r2SCAN+rVV10 run on monoclinic tetrathiafulvalene (C6H4S4), 1 GPa finished: reciprocal of the direction-averaged inverse hole effective mass = 1.796 m_e
DFT-PBEsol run on GeMn4Si3Sr2 (Amm2, orthorhombic) finished: net magnetic moment μ = 0.77 μ_B/atom
rVV10 run on Co5GaAs (P4/mmm) finished: calculated bandgap energy = 0.00 eV
DFT-HSE06 run on CuPtSn6 (R-3, rhombohedral), constrained to the PtAgSn6 lattice finished: D(E) averaged from about 0.2 eV below to about 0.2 eV above E_F = 0.327 states/eV per atom
DFT-r2SCAN run on Nb7Si (I4/mmm), on the lattice of V7Si finished: D(E) averaged from about 0.2 eV below to about 0.2 eV above E_F = 0.767 states/eV per atom
PET-OMAD-S (machine-learned potential) run on AsGaInP (Pmm2, orthorhombic), (001) biaxial strain, ε = -1.6% finished: strain energy per atom = 3.504 meV per atom, ⟨σ_∥⟩ (tension positive) = -1.490 GPa
DFT-PBEsol run on FeSi5 (I4/mcm), -2% biaxial strain in the (001) plane finished: calculated bandgap energy = 0.00 eV
DFT (LDA) run on γ-iron disilicide, [110]–[001] shear strain: +1.5% finished: D(E) averaged from about 0.2 eV below to about 0.2 eV above E_F = 0.859 states/eV per atom, ⟨v_F⟩ = 4.106 10⁵ m/s
DFT-r2SCAN run on Mn4P3 (C2/m, monoclinic), 12 GPa finished: longest Mn bond length in the first coordination shell = 2.534 angstrom, volumetric change = -12.03 %
PET-OMat-S (machine-learned potential) run on MnTiF6 (Fm-3m) finished: volume = 16.2 Å^3/atom
DFT-r2SCAN run on LaCdIn2Al4 (P4/mmm), +1.5% uniaxial strain along [110] finished: length of lattice vector a = 4.813 angstrom, unit cell dimension c = 8.057 angstrom, theoretical density = 5.241 g/cm³, average nearest-neighbor distance = 2.835 angstrom, d_min(La–first shell) = 3.594 angstrom, longest La bond length in the first coordination shell = 4.029 angstrom
r2SCAN+rVV10 run on Ge3Pd2Pt4 (Amm2, orthorhombic), -1% uniaxial deformation along [010] finished: D(E) averaged from about 0.2 eV below to about 0.2 eV above E_F = 0.221 states/eV per atom